{"formula": "Cu6ZnGa", "sg": "P-6m2", "case": "Au substituting for Cu (site 1 of 2), 1 in 18", "xc": "v2-sregTM", "average DOS within approximately ±0.4 eV of the Fermi level [states/eV per atom]": 0.292}